First-principles data

CdGaAsO [R3m] / LDA (remark: doubtful: it includes the strain energy of another functional's geometry) / heat of formation -0.80 eV atom⁻¹
trigonal Ti₂ZrS₃Se₃ [P3m1] / HSE06+D3(BJ) (remark: doubtful: it includes the strain energy of another functional's geometry) / heat of formation -1.50 eV atom⁻¹
monoclinic SrSbAs₂ [C2/m] / r2SCAN+D3(BJ) / heat of formation -0.65 eV atom⁻¹
tetragonal ZnPdYGe₂ [I-4m2] / LDA / heat of formation -0.72 eV atom⁻¹
rhombohedral ordered Sn₀.₇₅Ge₀.₂₅O₂ [R-3] / MS2 / heat of formation -1.79 eV atom⁻¹
CoGa2Se4 [I-42m] / LDA (remark: doubtful: it includes the strain energy of another functional's geometry) / heat of formation -0.34 eV atom⁻¹
monoclinic AlGa₂InN₂As₂ [Pm] / RPA@r2SCAN / heat of formation -0.24 eV atom⁻¹
trigonal ordered RbSe₀.₇₅S₀.₂₅ [P3m1] / GGA-PBEsol / heat of formation -0.91 eV atom⁻¹
monoclinic CGeSi₆ [Cm] / HSE / heat of formation 0.17 eV atom⁻¹
Sr2AuSb [Fm-3m] / r2SCAN+D3(BJ) (remark: doubtful: it includes the strain energy of another functional's geometry) / heat of formation -1.08 eV atom⁻¹
CaCdAg4S4 [C2/m] / GGA-PBEsol / heat of formation -0.54 eV atom⁻¹
monoclinic SnCu₂BeSe₂S₂ [C2] / GGA-PBEsol / heat of formation -0.46 eV atom⁻¹
orthorhombic CoAl₅Ta₂ [Cmmm] / r²SCAN (remark: not the ground state) / heat of formation -0.23 eV atom⁻¹
cubic LuSrBaAsO₆ [F-43m] / r²SCAN / heat of formation -2.84 eV atom⁻¹
ZnC4H4Se3S [P1] / r²SCAN / heat of formation -0.01 eV atom⁻¹
monoclinic Pb₃HgS₂Te₂ [Cm] / HSE / heat of formation -0.32 eV atom⁻¹